DFT results

r2SCAN with HSE06's shift gives amorphous silicon boron oxynitride (B/(Si+B) = 0.19, N/(N+O) = 0.06) (remark: a learned potential made the glass) a calculated Tauc gap of 6.45 eV and a refractive index at 633 nm of 1.500.
r²SCAN predicts that a-Si0.33Te0.67 (remark: a learned potential made the glass) has a static dielectric constant of 10.6.
r²SCAN predicts that a-Ta0.35Hf0.3Si0.29Zr0.06O2.175 (remark: a learned potential made the glass) has a static dielectric constant of 12.7.
r²SCAN predicts that amorphous 85.7ZnO–14.3Al2O3 (mol%) (remark: a learned potential made the glass) has a static dielectric constant of 12.6.
r2SCAN with HSE06's shift gives amorphous Bi55Pb45 oxide (remark: a learned potential made the glass) a calculated Tauc gap of 2.85 eV and a refractive index at 633 nm of 2.347.
r2SCAN+rVV10 gives amorphous Ge11Sb8Se81 (remark: a learned potential made the glass) a density of 4.436 g/cm³, a Young's modulus of 14.1 GPa, a mean coordination of 2.31, a mean bond length of 2.426 Å and a formation energy of -0.0665 eV/atom.
r2SCAN with HSE06's shift predicts that amorphous silicon aluminum boron oxynitride (Al/(Si+Al+B) = 0.23, B/(Si+Al+B) = 0.12, N/(N+O) = 0.65) (remark: a learned potential made the glass) has a calculated Tauc gap of 4.96 eV and a refractive index at 633 nm of 1.875.
r2SCAN with HSE06's shift gives a-Ge0.33Te0.5Se0.17 (remark: a learned potential made the glass) a refractive index at 1550 nm of 3.886.
r2SCAN with HSE06's shift gives a-Sn0.55Ga0.36Ge0.09O1.82 (remark: a learned potential made the glass) a refractive index at 633 nm of 2.007.
r2SCAN with HSE06's shift gives a-Ge0.64Hf0.21Ti0.09Bi0.06O1.97 (remark: a learned potential made the glass) a calculated Tauc gap of 4.47 eV and a refractive index at 633 nm of 1.868.
r2SCAN+rVV10 predicts that amorphous La44Ti35Hf21 oxide (remark: a learned potential made the glass) has a density of 6.136 g/cm³, a Young's modulus of 92.5 GPa, a mean coordination of the cations of 6.36, a mean bond length of 2.250 Å and a formation energy of -3.64 eV/atom.
r²SCAN predicts that a-Ge0.06Sb0.42Te0.2Se0.32 (remark: a learned potential made the glass) has a static dielectric constant of 36.2.
r²SCAN predicts that amorphous Hf50Al39Si11 oxynitride with 13% N (remark: a learned potential made the glass) has a static dielectric constant of 14.4.
r2SCAN+rVV10 predicts that a-Ge0.29Al0.21Te0.5O1.895 (remark: a learned potential made the glass) has a density of 4.689 g/cm³, a Young's modulus of 51.7 GPa, a mean coordination of the cations of 4.16, a mean bond length of 1.852 Å and a formation energy of -1.67 eV/atom.
r²SCAN gives a-Al0.34La0.28Si0.26Hf0.12O1.69 (remark: a learned potential made the glass) a static dielectric constant of 12.1.
r²SCAN predicts that a-Ta0.64Ti0.31Hf0.05O2.32 (remark: a learned potential made the glass) has a static dielectric constant of 20.7.
r²SCAN gives amorphous Si71Ca29 oxynitride with 18% N (remark: a learned potential made the glass) a static dielectric constant of 7.29.
r2SCAN+rVV10 gives a-Ta0.55Te0.45O2.275 (remark: a learned potential made the glass) a density of 6.461 g/cm³, a Young's modulus of 65.0 GPa, a mean coordination of the cations of 4.90, a mean bond length of 1.957 Å and a formation energy of -2.22 eV/atom.
r2SCAN+rVV10 predicts that a-Ga0.3Ge0.1Te0.44Se0.16 (remark: a learned potential made the glass) has a density of 5.198 g/cm³, a Young's modulus of 29.1 GPa, a mean coordination of 3.10, a mean bond length of 2.611 Å and a formation energy of -0.284 eV/atom.
r²SCAN predicts that amorphous Co72Fe15B8Ta5 (remark: a learned potential made the glass) has a density of 9.190 g/cm³, a mean coordination of 12.5, a mean bond length of 2.504 Å and a formation energy of 0.0569 eV/atom.
r2SCAN+rVV10 predicts that a-Ge0.25As0.15Te0.6 (remark: a learned potential made the glass) has a density of 5.325 g/cm³, a Young's modulus of 20.9 GPa, a mean coordination of 2.69, a mean bond length of 2.647 Å and a formation energy of 0.0709 eV/atom.
r2SCAN with HSE06's shift gives amorphous Al78Ti14Hf8 oxide (remark: a learned potential made the glass) a calculated Tauc gap of 4.16 eV and a refractive index at 633 nm of 1.843.
r2SCAN+rVV10 gives a-Zn0.65Si0.15Al0.13Ga0.07O1.25 (remark: a learned potential made the glass) a density of 4.499 g/cm³, a Young's modulus of 88.0 GPa, a mean coordination of the cations of 4.17, a mean bond length of 1.899 Å and a formation energy of -2.11 eV/atom.
r2SCAN with HSE06's shift gives a-Hf0.45Sr0.36Mg0.13Al0.06O1.48 (remark: a learned potential made the glass) a calculated Tauc gap of 5.46 eV and a refractive index at 633 nm of 1.872.